- α-cristobalite SiO2(101) with 4.9 × 10¹⁴ F atoms per cm², ligand transfer F* + Al(C2H5)3 → C2H5* + AlF(C2H5)2, which hands C2H5 to a top Si atom (originally bonded to 3 O and 1 F), cell area 1.63 nm²: HSE06-D3(BJ)//r²SCAN+rVV10 (remark: r2SCAN+rVV10 missed its lab check on barriers; a higher saddle may lie on the way) barrier height measured from the adsorbed state 0.81 eV, transition state energy with respect to the separated reactants 0.12 eV, reverse barrier height referenced to the adsorbed products 1.53 eV, overall activation energy with desorption included, taken as the largest climb from any state to a later one 0.81 eV